DFT results

crystal & symmetry & theory & compression modulus [GPa] \\
\hline
MoWSe2Te2 & #187 & rev-vdW-DF2 & 46 \\